Computed values

compound; system; functional; remark; result
transition state for the gas-phase ligand-exchange reaction TaF5 + SiH(CH3)3 → TaHF4 + SiF(CH3)3; on the singlet potential energy surface; ωB97X-D3(BJ); -; "Ta-F distance (breaking bond) 2.03 Å; Ta-F Mayer bond order (breaking bond) 0.55; Si-H distance (breaking bond) 1.77 Å; Si-H Mayer bond order (breaking bond) 0.37; Ta-H distance (forming bond) 1.86 Å; Ta-H Mayer bond order (forming bond) 0.56"
gaseous TaF2Cl3; name: trichlorodifluorotantalum; ωB97X-D3(BJ); -; "Ta-F distance (center to ligand) 1.876 Å; Ta-Cl distance (center to ligand) 2.270 Å; Cl-Ta-Cl angle 120 degrees; Cl-Ta-F angle 90 degrees; F-Ta-F angle 180 degrees"
the gas-phase protolysis TaF5 + H2O2 → Ta(OOH)F4 + HF; -; ωB97X-D3(BJ); -; "Ta-F distance (reacting bond in the first reactant) 1.85 Å; Ta-F Mayer bond order (reacting bond in the first reactant) 1.07; Hirshfeld charge on the Ta in the first reactant 1.04 e; H-O distance (reacting bond in the second reactant) 0.97 Å; H-O Mayer bond order (reacting bond in the second reactant) 0.98"
gaseous TaF2⁻; triplet, anion of: tantalum difluoride; ωB97X-D3(BJ); a ground state's spin is unsure; "Ta-F distance (center to ligand) 1.924 Å; F-Ta-F angle 180 degrees"
reaction TaF5(g) + Si2H6(g) → Ta(SiH3)F4(g) + SiH3F(g); -; ωB97X-D3(BJ); -; "Ta-F distance (reacting bond in the first reactant) 1.85 Å; Ta-F Mayer bond order (reacting bond in the first reactant) 1.07; Hirshfeld charge on the Ta in the first reactant 1.04 e; Si-Si distance (reacting bond in the second reactant) 2.33 Å; Si-Si Mayer bond order (reacting bond in the second reactant) 0.95; Hirshfeld charge on the Si at the reaction site in the second reactant 0.2 e"
reaction intermediate of TaF5 + Al(CH3)2Cl → TaClF4 + Al(CH3)2F (ligand exchange, gas phase); singlet state, old and new bonds both present; ωB97X-D3(BJ); -; "Ta-F distance (bond that the reaction breaks) 2.06 Å; Ta-F Mayer bond order (bond that the reaction breaks) 0.50; Al-Cl distance (bond that the reaction breaks) 2.33 Å; Al-Cl Mayer bond order (bond that the reaction breaks) 0.54; Ta-Cl distance (bond that the reaction forms) 2.51 Å; Ta-Cl Mayer bond order (bond that the reaction forms) 0.63"
bimolecular gas-phase exchange TaF5 + AlI3 → TaF4I + AlFI2; -; ωB97X-D3(BJ); -; "Ta-F distance (reacting bond in the first reactant) 1.85 Å; Ta-F Mayer bond order (reacting bond in the first reactant) 1.07; Hirshfeld charge on the Ta in the first reactant 1.04 e; Al-I distance (reacting bond in the second reactant) 2.43 Å; Al-I Mayer bond order (reacting bond in the second reactant) 1.29; Hirshfeld charge on the Al in the second reactant 0.35 e"
the reactant complex of the gas-phase protolysis TaF5 + CH3CH(CH3)OH → Ta(CH3CH(CH3)O)F4 + HF; singlet; ωB97X-D3(BJ); -; "Ta-F distance (bond that the reaction breaks) 1.89 Å; Ta-F Mayer bond order (bond that the reaction breaks) 0.97; H-O distance (bond that the reaction breaks) 0.97 Å; H-O Mayer bond order (bond that the reaction breaks) 0.93; Ta-O distance (bond that the reaction forms) 2.22 Å; Ta-O Mayer bond order (bond that the reaction forms) 0.39"
reaction intermediate of TaF5 + AlCl3 → TaClF4 + AlCl2F (ligand exchange, gas phase); singlet state, old and new bonds both present; ωB97X-D3(BJ); -; "Ta-F distance (bond that the reaction breaks) 2.09 Å; Ta-F Mayer bond order (bond that the reaction breaks) 0.45; Al-Cl distance (bond that the reaction breaks) 2.24 Å; Al-Cl Mayer bond order (bond that the reaction breaks) 0.71; Ta-Cl distance (bond that the reaction forms) 2.55 Å; Ta-Cl Mayer bond order (bond that the reaction forms) 0.56"